First-principles data

[r2SCAN+rVV10] intermetallic BaAu3In3 [Pmmn], (120) face: work function = 3.71 eV